{"formula": "InGa", "sg": "P21/m, #11", "xc": "r²SCAN", "modulus of rigidity [GPa]": 12.2, "Young's modulus E [GPa]": 33.9, "ν": 0.38, "ρ [g/cm^3]": 6.82, "bulk modulus [GPa]": 48.7, "universal anisotropic index": 4.7}
{"formula": "Mg3Ag2Au4", "sg": "C2/c, #15", "xc": "r²SCAN", "Bader partial charge averaged over Mg sites [e]": 1.61, "Bader partial charge averaged over Ag sites [e]": -0.43, "Bader partial charge averaged over Au sites [e]": -1.00}
{"formula": "Pd6ZnIn", "sg": "P4/mmm, #123", "xc": "r²SCAN", "modulus of rigidity [GPa]": 28.5, "Young's modulus E [GPa]": 80.7, "ν": 0.42, "ρ [g/cm^3]": 11.1, "bulk modulus [GPa]": 166, "universal anisotropic index": 6.1}
{"formula": "Li3Sc2USe6", "sg": "C2/m, #12", "xc": "r²SCAN", "ΔE to next VB (same spin) [eV]": 0.00}